| Crystal | Symmetry | Case | Functional | Remark | Electron effective mass [m_e] |
|---|---|---|---|---|---|
| Ba5 O8 Pb3 | I4mm | - | r2SCAN+D3(BJ) | - | 2.30 |
| F2 Rb6 S1 Te1 | Fm$\bar{3}$m | - | DFT (PBEsol) | - | 0.26 |
| ordered InTe$_{0.25}$S$_{0.75}$ | Fmm2 | - | r2SCAN-L | doubtful: the gap is so narrow that the bands may be inverted | 0.41 |
| Cu2 Mo1 Se4 | I$\bar{4}$2m | free-standing 2D crystal, 1 layer thick | optPBE-vdW | - | 1.12 |
| wolframite-type GaNbO$_{4}$ | - | - | OFR2 | - | 1.07 |
| CsKZnSn | Ama2 | - | DFT (PBEsol) | - | 0.67 |
| Cs4 O4 Rh1 | C2/m | - | DFT (r2SCAN) | doubtful | 3.11 |
| BeZn2CdSeTe3 | Cm | - | DFT (r2SCAN) | - | 0.18 |
| Ra4Mg4Sb3PH4 | P3m1 | - | SOGGA | - | 0.33 |
| O4 Sn3 | P2$_{1}$/c | - | mBJ | - | 0.56 |
| Hg2SO4 | P2/c | - | rev-vdW-DF2 | - | 0.37 |
| Cs2GeCl4Br2 | I4/mmm | - | AM05 | - | 0.61 |
| Ca1 Cl8 Mg1 Sr2 | Immm | - | DFT (LDA) | - | 0.49 |
| NaCN$_{4}$H$_{3}$O | Pmma | free-standing 2D crystal, 1 layer thick | rev-vdW-DF2 | - | 1.16 |
| Bi1 Cs1 S1 Te1 | R3m | - | r2SCAN+D4 | - | 0.19 |
| Cs4TlCl5 | I4 | - | DFT (LDA) | doubtful | 0.88 |
| Ni2 O5 Y2 | P4$_{2}$/m | - | DFT (PBEsol) | - | 1.81 |
| ordered In$_{0.875}$Ga$_{0.125}$Se$_{0.625}$S$_{0.375}$ | Pm | - | HISS | - | 0.17 |
| AgNi2GaF8 | Cmmm | - | DFT (r2SCAN) | - | 1.64 |
| RbKNaSb | P-3m1 | - | DFT (r2SCAN) | - | 0.16 |
| Cd1 Pb4 Te5 | C2/m | - | HISS | doubtful | 0.14 |
| Lu2 Mg1 O6 Ti1 | P2$_{1}$/c | - | r2SCAN+rVV10 | - | 1.89 |
| Ra2Na3AgSi2S8 | P2 | - | DFT (r2SCAN) | - | 0.32 |
| InAlSe2 | P-1 | - | DFT (r2SCAN) | - | 0.34 |
| Bi4 Sb2 Se4 Te5 | Cm | free-standing 2D crystal, 1 layer thick | r2SCAN+D3(BJ) | - | 0.13 |
| Pt1 S6 Sn2 | C2/m | free-standing 2D crystal, 2 layers thick | r2SCAN+rVV10 | - | 0.70 |
| Sn4Ge6S2Te7Se | Pm | - | DFT (r2SCAN) | doubtful: the gap is so narrow that the bands may be inverted | 0.10 |
| ordered Li$_{0.5}$Na$_{0.5}$PbBr$_{2}$Cl | P1 | - | DFT (PBEsol) | - | 0.84 |
| GeO | Pca21 | sheet, 1 layer | hybrid DFT (HSE06) | - | 0.90 |
| Cu1 In1 Mg2 S4 | I$\bar{4}$2m | - | hybrid DFT (HSE06) | - | 0.23 |
| ordered Ba$_{0.25}$Sr$_{0.75}$Se$_{0.25}$Te$_{0.75}$ | Amm2 | - | DFT (r2SCAN) | doubtful | 0.38 |
| O1 Sb2 Sr4 | I4mm | - | SCAN+rVV10 | - | 0.24 |